At the GGA-PBEsol level, the (010) facet of ordered AlAs0.6Sb0.4 (Cm) (4.2 Å film) shows a surface energy σ of 0.6 J m-2.
According to HSE12, the (110) facet of Y5ScAl4 (P4/mmm) (10.1 Å film) (remark: doubtful: it includes the strain energy of another functional's geometry) has a surface energy σ of 1.2 J m-2.
At the mBEEF level, N_O (site 2 of 4) in lithium barium phosphate (Cc) (1 in 24) (remark: doubtful: it includes the strain energy of another functional's geometry) shows a substitutional energy of 5.4 eV.
At the r2SCAN+D3(BJ)-ATM level, Zn_Al in Cu2AlBS4 (I-4) (1 in 4) (remark: doubtful: the moment doesn't fit the electron count, so bands are partly filled on this k-mesh) shows a calculated largest gap near E_F of 2.162 eV and a calculated E_LUMO − E_HOMO of 0.000 eV.
At the rSCAN level, Sr_Cd in chalcopyrite cadmium silicon arsenide (I-42d) (1 in 8) (remark: doubtful: it includes the strain energy of another functional's geometry) shows a substitutional energy of -0.7 eV.
At the GGA-PBEsol level, Ti3Ni3PtBi4 (Cm) shows a mixing energy relative to Ti3Pt4Bi4 and Ti3Ni4Bi4 in the I-42m structure of 8.786 meV/atom.
According to HSE, Ca2YPt9 (C2/m) has a DOS within ~0.4 eV of E_F of 0.488 states/eV per atom.
According to HSE, the (100) facet of MnBiS2Br (C2/m) (6.2 Å film) (remark: not the ground state) has a surface energy σ of 0.4 J m-2.